Calculated properties

[detailed balance with unit sticking on rev-vdW-DF2] Al(CH3CH(CH2)CH3)I2 adsorbed on Al/Cu-terminated η2-CuAl(001) (axes b < c < a) (remark: this method missed its lab check on binding energies): log10 of the rate constant for desorption in s⁻¹ at 200 °C = -7.5, log10 of the rate constant for desorption in s⁻¹ at 300 °C = -3.0, log10 of the rate constant for desorption in s⁻¹ at 400 °C = 0.0
[detailed balance with unit sticking on r2SCAN+rVV10//rev-vdW-DF2] Zr(CH3)2Cp2 adsorbed on Al-terminated D023-ZrAl3(110) (remark: the same calculation in rev-vdW-DF2 missed its lab check on binding energies): log10 of the rate constant for desorption in s⁻¹ at 200 °C = 9.9, log10 of the rate constant for desorption in s⁻¹ at 300 °C = 11.3, log10 of the rate constant for desorption in s⁻¹ at 400 °C = 12.3